Simulation summary

With DFT-PBEsol, we obtain for tetragonal Ti2Nb2CN3 (P4/mmm) a ΔHf of -1.36 eV per atom.
With DFT-PBEsol, we obtain for orthorhombic Y3Ag2PdSi2Ge (Amm2) a ΔHf of -0.79 eV per atom.
Calculations on monoclinic ordered Mg0.2Cd0.8Se0.4Te0.6(0 1 0) surface (Cm) (8.9 Å thick film) with DFT-HSE06 yield a conduction band minimum below the vacuum level of 3.70 eV.
Calculations on the (010) surface of V3C2 (Cmcm) (13.9 Å film) with DFT-HSE06 yield a calculated band gap of 0.00 eV.
Calculations on Si substituting for As in Sr5BiAs2 (Fmmm) (1 in 8) with DFT-PBEsol yield a substitution energy E_sub of 1.96 eV.
With HSE03, we obtain for monoclinic La3Au4Sn2(0 1 0) surface (C2/m) (9.4 Å thick film) a calculated band gap of 0.00 eV.
Calculations on PdAl (P213) with DFT (LDA) (remark: doubtful) yield a N(E) within ~0.2 eV of EF of 0.250 states/eV per atom.
With DFT-r2SCAN, we obtain for tetragonal NbW2Mo4(1 0 0) surface (I4mm) (6.3 Å thick film) (remark: doubtful: the cells may differ in a second way, such as a distortion that only some of them made, so their differences needn't come from the stated change) a N(E) within ~0.2 eV of EF of 0.954 states/eV per atom.
Calculations on monoclinic Au8CuGe2(0 1 0) surface (C2/m) (16.0 Å thick film) with DFT (LDA) (remark: doubtful: it includes the strain energy of another functional's geometry) yield a surface energy σ of 1.39 J m⁻².
With DFT-PBEsol, we obtain for Sb substituting for Te in Pb3S2Te (P-1) (1 in 4) (remark: doubtful) a substitution energy E_sub of 1.29 eV.
Calculations on tetragonal Ni8P(1 0 0) surface (I4/mmm) (10.9 Å thick film) with DFT-HSE06 (remark: doubtful: it includes the strain energy of another functional's geometry) yield a surface energy σ of 1.36 J m⁻².
With DFT-HSE06, we obtain for tetragonal CrIr(1 0 1) surface (P4/mmm) (8.6 Å thick film) a N(E) within ~0.2 eV of EF of 0.644 states/eV per atom.
With DFT (LDA), we obtain for Bi incorporated on the Hf sublattice (site 1 of 2) in monoclinic TiHf2TaSe8 (P2/m) (1/4 substitution) (remark: doubtful: it includes the strain energy of another functional's geometry) a substitution energy E_sub of 4.47 eV.
Calculations on Sn incorporated on the As sublattice in orthorhombic Cu3AsS2Se2 (Fmm2) (1/4 substitution) with DFT (LDA) yield a N(E) within ~0.4 eV of EF of 0.379 states/eV per atom.
Calculations on Sn substituting for Ga in a sheet of RhGaSe3 (1 in 4) with PET-OMat-S (machine-learned potential) yield a substitution energy E_sub of 0.60 eV.
With optB88-vdW, we obtain for Au incorporated on the Zn sublattice in tetragonal Ba3Pd4Zn4 (I-42m) (1/12 substitution) (remark: doubtful: it includes the strain energy of another functional's geometry) a substitution energy E_sub of -0.31 eV.
With DFT-PBEsol, we obtain for tetragonal PbSn2SSe2(1 1 0) surface (I4/mmm) (11.8 Å thick film) a conduction band minimum below the vacuum level of 3.59 eV.
With PET-OMat-S (machine-learned potential), we obtain for TiPtCo2 (P21/m) a volume per atom of 13.1 Å^3/atom.
Calculations on tetragonal SrH4N2(0 0 1) surface (I4_1/amd) (10.9 Å thick film) with PBEsol+D3(BJ) yield a conduction band minimum below the vacuum level of 1.86 eV.
Calculations on S incorporated on the As sublattice in hexagonal SrAuAs (P6_3/mmc) (1/8 substitution) with DFT-PBEsol yield a substitution energy E_sub of 0.14 eV.
Calculations on monoclinic WMoNbC3 (Pm) with DFT (LDA) yield a N(E) within ~0.4 eV of EF of 0.465 states/eV per atom.
With HSE06+D3(BJ), we obtain for HfVS2Se2 (Pm) (remark: doubtful: the cells may be in different spin or electronic states, so their differences needn't come from the stated change) a net magnetic moment μ of 0.19 Bohr magnetons per atom.
With DFT (LDA), we obtain for Ta substituting for Pt in 1T-PtSe2 (P-3m1) (1 in 18) a N(E) within ~0.4 eV of EF of 0.289 states/eV per atom.
With DFT-HSE06, we obtain for rhombohedral ordered In0.5Ga0.5O(11-20) surface (R-3m) (6.0 Å thick film) a conduction band minimum below the vacuum level of 4.30 eV.
With DFT-r2SCAN, we obtain for Fe incorporated on the Ga sublattice (next to 4 N) in rhombohedral ordered Ga2.5Al0.5N2P (R3) (1/10 substitution) a substitution energy E_sub of 1.30 eV.
Calculations on orthorhombic CuHgSI(1 0 0) surface (Pna2_1) (10.6 Å thick film) with HSEsol yield a calculated band gap of 2.17 eV.
With r2SCAN+rVV10, we obtain for tetragonal K2NiO2(1 1 0) surface (I4/mmm) (11.1 Å thick film) an ionization potential of 4.26 eV.
Calculations on a sheet of monoclinic In2Sb4Se4Te5 (Cm) (2L) with optB86b-vdW yield a calculated band gap of 0.25 eV.
Calculations on orthorhombic NbFeGe(0 1 0) surface (Pnma) (3.8 Å thick film) with HSE12s (remark: doubtful: it includes the strain energy of another functional's geometry) yield a surface energy σ of 2.39 J m⁻².
Calculations on rhombohedral Co2NiCu(11-20) surface (R3m) (3.7 Å thick film) with DFT-PBEsol yield a N(E) within ~0.2 eV of EF of 1.120 states/eV per atom, a spin polarisation in the vicinity of the Fermi level of -70.11 % and a largest local spin magnetic moment μ_spin of 1.908 μ_B.
Calculations on trigonal Ti10Sn7 (P-31m) with PET-OMAD-S (machine-learned potential) yield a second-order elastic constant C44 of 53.07 GPa, a polycrystalline Poisson's ratio ν (Hill average) of 0.267, a polycrystalline longitudinal elastic wave velocity vl of 5.129 km/s, a polycrystalline transverse sound velocity of 2.892 km/s and a ΘD (elastic) of 361.3 K.
Calculations on Ga incorporated on the In sublattice (6-fold site) in tetragonal In3S4 (I4_1/amd) (1/12 substitution) with r2SCAN+D3(BJ)-ATM yield a substitution energy E_sub of 0.23 eV.